Computed values

According to rev-vdW-DF2, HCOOH adsorbed on Ru(10-15) (remark: this method missed its lab check on binding energies; some starts fell apart, so it may be short-lived) has a free energy of adsorption with harmonic vibrational contributions at 200 °C and 10 Pa of -0.04 eV, a free energy of adsorption with harmonic vibrational contributions at 300 °C and 10 Pa of 0.22 eV and a free energy of adsorption with harmonic vibrational contributions at 400 °C and 10 Pa of 0.48 eV.